Computed values

HSEsol run on hexagonal Y3CuGa2Al3 (P-62m) finished: DOS near E_F (about ±0.2 eV) = 0.377 states/eV per atom
HSE06 run on tetragonal BaPd2InGe (P4/nmm), (100) face, film 9.0 angstroms in thickness (remark: doubtful) finished: DOS near E_F (about ±0.2 eV) = 0.609 states/eV per atom
mBEEF run on rhombohedral Y2Pt6Si (R-3m) finished: DOS near E_F (about ±0.2 eV) = 0.328 states/eV per atom
PBEsol run on ZrRh2, (100) thin film, ~11 Å thick, outermost Rh replaced by Pt finished: DOS near E_F (about ±0.2 eV) = 0.804 states/eV per atom
PBEsol run on tetragonal V3Ru4Ni (I4/mmm), (100) face, film 6.3 angstroms in thickness finished: DOS near E_F (about ±0.2 eV) = 1.186 states/eV per atom
r2SCAN run on tetragonal MgPd2Zn (P4/mmm), (110) face, film 8.3 angstroms in thickness (remark: doubtful) finished: DOS near E_F (about ±0.2 eV) = 0.346 states/eV per atom
LDA run on tetragonal Zr4CN3 (P4/mmm) finished: DOS near E_F (about ±0.2 eV) = 0.304 states/eV per atom
PBEsol run on Ti2WSi2, (101) thin film, ~11 Å thick, indexed on the ordered crystal's axes, outermost Ti replaced by Zr finished: DOS near E_F (about ±0.2 eV) = 0.524 states/eV per atom
r2SCAN+rVV10 run on orthorhombic ZrNiGe (Pnma), (001) face, film 10.9 angstroms in thickness finished: DOS near E_F (about ±0.2 eV) = 0.596 states/eV per atom
BLYP run on cubic WRu2Al (Fm-3m), (110) face, film 4.3 angstroms in thickness finished: DOS near E_F (about ±0.2 eV) = 0.538 states/eV per atom
HSE06 run on monoclinic TiAg2Cu3Al4 (Cm), (010) face, film 4.1 angstroms in thickness finished: DOS near E_F (about ±0.2 eV) = 0.417 states/eV per atom
HSE06 run on MgScPt (Pnma), (001) surface, 12.4 Å film finished: DOS near E_F (about ±0.2 eV) = 0.479 states/eV per atom
LDA run on tetragonal Sc4FeAl3 (P4/mmm), (110) face, film 11.3 angstroms in thickness finished: DOS near E_F (about ±0.2 eV) = 0.832 states/eV per atom
vdW-DF-cx run on orthorhombic LaPtAuAl5 (Imm2), (100) face, film 8.3 angstroms in thickness (remark: doubtful) finished: DOS near E_F (about ±0.2 eV) = 0.432 states/eV per atom
HSE06 run on monoclinic VMo2 (P2_1/m), (010) face, film 10.9 angstroms in thickness finished: DOS near E_F (about ±0.2 eV) = 0.629 states/eV per atom
MS1 run on hexagonal ZrTiSn (P-62m), (10-10) face, film 19.3 angstroms in thickness finished: DOS near E_F (about ±0.2 eV) = 0.876 states/eV per atom